When half-Heusler TiCoAs (F$\bar{4}$3m, no. 216) (600 K) is calculated with r²SCAN, the Λ$_{median}$ of heat-carrying phonons is 23 nm, the median heat-carrier speed is 3.4 km s⁻¹ and the median lifetime of heat-carrying phonons is 6.6 ps. When Mn2GaCr3Se8 (R-3m) (at 300 K) is calculated with r²SCAN, the Λ$_{median}$ of heat-carrying phonons is 110 nm, the median heat-carrier speed is 2.4 km s⁻¹ and the median lifetime of heat-carrying phonons is 37 ps. When monoclinic sodium tellurite (P2$_{1}$/c, no. 14) (300 K) is calculated with r²SCAN, the Λ$_{median}$ of heat-carrying phonons is 15 nm, the median heat-carrier speed is 2.4 km s⁻¹ and the median lifetime of heat-carrying phonons is 6.3 ps. We ran r²SCAN on orthorhombic Ba$_{2}$SrF$_{6}$ (Immm, no. 71) (300 K) and found that its Λ$_{median}$ of heat-carrying phonons is 42 nm, its median heat-carrier speed is 2.3 km s⁻¹ and its median lifetime of heat-carrying phonons is 15 ps. When rocksalt cadmium oxide (300 K) is calculated with r²SCAN, the Λ$_{median}$ of heat-carrying phonons is 72 nm, the median heat-carrier speed is 2.4 km s⁻¹ and the median lifetime of heat-carrying phonons is 27 ps. We ran r²SCAN on TiMnPtAl (F-43m) (at 600 K) and found that its Λ$_{median}$ of heat-carrying phonons is 37 nm, its median heat-carrier speed is 3.0 km s⁻¹ and its median lifetime of heat-carrying phonons is 10 ps. We ran r²SCAN on BiPtAlO6 (P-31c) (at 300 K) and found that its Λ$_{median}$ of heat-carrying phonons is 99 nm, its median heat-carrier speed is 3.2 km s⁻¹ and its median lifetime of heat-carrying phonons is 27 ps. We ran r²SCAN on triclinic Ca$_{2}$ZrTiSi$_{2}$O$_{10}$ (P$\bar{1}$, no. 2) (300 K) and found that its Λ$_{median}$ of heat-carrying phonons is 6.8 nm, its median heat-carrier speed is 3.5 km s⁻¹ and its median lifetime of heat-carrying phonons is 2.1 ps. When MgMo2O5 (Cmcm) (at 600 K) is calculated with r²SCAN+U, the Λ$_{median}$ of heat-carrying phonons is 14 nm, the median heat-carrier speed is 3.4 km s⁻¹ and the median lifetime of heat-carrying phonons is 3.5 ps. We ran r²SCAN on VN (I41md) (at 600 K) and found that its Λ$_{median}$ of heat-carrying phonons is 33 nm, its median heat-carrier speed is 5.8 km s⁻¹ and its median lifetime of heat-carrying phonons is 6.4 ps. We ran r²SCAN+rVV10 on BaSnOTe (Pnma) (at 300 K) and found that its Λ$_{median}$ of heat-carrying phonons is 12 nm, its median heat-carrier speed is 1.7 km s⁻¹ and its median lifetime of heat-carrying phonons is 6.4 ps. We ran r²SCAN+U on orthorhombic MgFeScO$_{4}$ (Imma, no. 74) (300 K) and found that its Λ$_{median}$ of heat-carrying phonons is 120 nm, its median heat-carrier speed is 4.5 km s⁻¹ and its median lifetime of heat-carrying phonons is 24 ps. When tetragonal NdBi$_{2}$O$_{4}$Br (P4/mmm, no. 123) (600 K) is calculated with r²SCAN, the Λ$_{median}$ of heat-carrying phonons is 15 nm, the median heat-carrier speed is 2.1 km s⁻¹ and the median lifetime of heat-carrying phonons is 6.9 ps. We ran r²SCAN+rVV10 on ilmenite-type TlSbO$_{3}$ (300 K) and found that its Λ$_{median}$ of heat-carrying phonons is 9.0 nm, its median heat-carrier speed is 2.2 km s⁻¹ and its median lifetime of heat-carrying phonons is 4.3 ps. We ran r²SCAN on La6MnGe2S14 (P3) (at 300 K) and found that its Λ$_{median}$ of heat-carrying phonons is 64 nm, its median heat-carrier speed is 2.5 km s⁻¹ and its median lifetime of heat-carrying phonons is 15 ps. We ran r²SCAN on hexagonal Tb$_{2}$OSeF$_{2}$ (P6$_{3}$/m, no. 176) (300 K) and found that its Λ$_{median}$ of heat-carrying phonons is 24 nm, its median heat-carrier speed is 2.2 km s⁻¹ and its median lifetime of heat-carrying phonons is 12 ps. When Ti5Si4 (P41212) (at 600 K) is calculated with r²SCAN, the Λ$_{median}$ of heat-carrying phonons is 24 nm, the median heat-carrier speed is 4.5 km s⁻¹ and the median lifetime of heat-carrying phonons is 5.3 ps. We ran r²SCAN on AuPO4 (C2/c) (at 300 K) and found that its Λ$_{median}$ of heat-carrying phonons is 73 nm, its median heat-carrier speed is 2.6 km s⁻¹ and its median lifetime of heat-carrying phonons is 26 ps. When alpha-selenium dioxide (300 K) is calculated with r²SCAN+rVV10, the Λ$_{median}$ of heat-carrying phonons is 6.1 nm, the median heat-carrier speed is 2.4 km s⁻¹ and the median lifetime of heat-carrying phonons is 3.2 ps. We ran r²SCAN on tetragonal Ag$_{2}$BeSiSe$_{4}$ (I$\bar{4}$, no. 82) (300 K) and found that its Λ$_{median}$ of heat-carrying phonons is 7.1 nm, its median heat-carrier speed is 1.4 km s⁻¹ and its median lifetime of heat-carrying phonons is 5.0 ps. When rhombohedral TlNdSe$_{2}$ (R$\bar{3}$m, no. 166) (300 K) is calculated with r²SCAN+rVV10, the Λ$_{median}$ of heat-carrying phonons is 8.0 nm, the median heat-carrier speed is 1.6 km s⁻¹ and the median lifetime of heat-carrying phonons is 6.5 ps. When monoclinic Ca$_{6}$Bi$_{2}$AsP (P2$_{1}$/c, no. 14) (300 K) is calculated with r²SCAN+rVV10, the Λ$_{median}$ of heat-carrying phonons is 6.5 nm, the median heat-carrier speed is 1.7 km s⁻¹ and the median lifetime of heat-carrying phonons is 5.2 ps. We ran r²SCAN on orthorhombic MgScO(BO$_{3}$) (Pnma, no. 62) (600 K) and found that its Λ$_{median}$ of heat-carrying phonons is 8.0 nm, its median heat-carrier speed is 4.0 km s⁻¹ and its median lifetime of heat-carrying phonons is 1.8 ps. We ran r²SCAN on hexagonal Mo$_{9}$Se$_{11}$ (P6$_{3}$/m, no. 176) (600 K) and found that its Λ$_{median}$ of heat-carrying phonons is 29 nm, its median heat-carrier speed is 1.9 km s⁻¹ and its median lifetime of heat-carrying phonons is 14 ps.